HSE06 predicts that Sr2PbSb2 in No. 36 has a theoretical E_gap of 0.61 eV.
HSE06 gives InB7P6As2 in P3m1 (remark: doubtful: it includes the strain energy of another functional's geometry) an E_form of -0.31 eV per atom.